crystal; system; functional; remark; result
a free-standing (100) film of 6 cation layers cut from polar orthorhombic (Pca21) Hf0.5Zr0.5O2; polar axis c, Hf and Zr in alternate planes, 1×2 cell, bare, doped with 2 Lu for Hf and 1 O vacancy per 51 Å² cell, dopants in the outermost cation layer at the face with the lower vacuum level before doping; PBEsol on r2SCAN+rVV10 geometries; "not checked against measurements; the doped film is only metastable"; "solution energy of lutetium for host + bixbyite Lu2O3 → Lu-doped host + monoclinic HfO2 0.148 eV per Lu; doping-induced change in the work function difference between faces (initially higher vacuum-level face minus initially lower) 0.65 eV"
polar o-phase (Pca21) ZrO2 (100) film with 6 layers of metal ions and vacuum on both sides; c is the polar axis, 1×2 cell, bare, 2 Lu substituting Zr plus 1 missing O per 51 Å² cell, in the film's middle layers; r2SCAN on r2SCAN+rVV10 geometries; "not checked against measurements; the doped film is only metastable; includes a rearrangement of a face"; "solution energy of lutetium for host + bixbyite Lu2O3 → Lu-doped host + monoclinic ZrO2 0.573 eV per Lu; absolute difference in vacuum-level step between the doped and undoped films 0.29 eV"
isolated (0001)-oriented La2O3 film with 6 cation layers, taken from the hexagonal P-3m1 structure; indexed on a 3.9 × 3.9 × 6.1 Å cell, 2×2 supercell, clean, 1 Lu substituting for La per 53 Å² cell in the second cation layer; LDA on r2SCAN+rVV10 geometries; not checked against measurements; "solution energy (taking up bixbyite Lu2O3 and giving off hexagonal La2O3) 0.418 eV per Lu; doping-induced change in the vacuum level difference (dopant-side surface minus opposite surface) 0.06 eV"
unsupported (110) slab of rutile TiO2 (space group P42/mnm) containing 6 cation layers; (2×1) surface supercell, unpassivated, 2 Lu_Ti + 1 V_O per 38 Å², dopants in the top cation layer; one-shot HSE06 on r2SCAN+rVV10 orbitals and geometries; not checked against measurements; solution energy (taking up bixbyite Lu2O3 and giving off rutile TiO2) 0.523 eV per Lu
polar o-phase (Pca21) HfO2 (001) film with 6 layers of metal ions and vacuum on both sides; polar c axis, 1×2 cell, 2 OH⁻ on the P+ face and 2 H⁺ on the P− face, 2 Lu_Hf + 1 V_O per 52 Å² cell, Lu in the outermost cation layer of the P− face; one-shot HSE06 on r2SCAN+rVV10 orbitals and geometries; not checked against measurements; solution energy of lutetium for host + bixbyite Lu2O3 → Lu-doped host + monoclinic HfO2 -0.284 eV per Lu